According to PET-OMat-S (machine-learned potential), Ga substituting for Zn in ZnC2O4 (P21/c) (1 in 6) (remark: doubtful: it includes the strain energy of another functional's geometry) has a substitution energy E_sub of 0.14 eV.